First-principles data

We ran RPBE ΔSCF on r2SCAN+rVV10 geometries on a surface W atom (bonded to 10 W, and to 2 C and Pt of the adsorbate; 0.1 Å above the adsorbate-free surface's top heavy atom) beside reacted Pt(MeCp)Me3 (split into C8H13Pt (on W) and CH3 (on W)) on bare W(110) surface (coverage 0.88 per nm²) (remark: its lab check passed, but had no case like this; other products may be lower) and found that its W 4f7/2 core-level binding energy (CLBE, Fermi-level reference, aligned to one measured peak) is 31.40 eV and its W 4f7/2 chemical shift referenced to the substrate's own W 4f7/2 line is 0.01 eV.